{"compound": "13.1 O atoms nm⁻² on initially bare Si₀.₅Ge₀.₅(100) with p(2×2) buckled dimers", "system": "1.23 nm² cell", "method": "r2SCAN+rVV10", "remark": "a rebuilt layer, which a real surface needn't reach; one random arrangement of the alloy; this method missed its lab check on level shifts", "highest occupied energy level in the top half of the slab with respect to vacuum [eV]": -4.75, "CBM of the slab's upper half vs. vacuum [eV]": -3.46}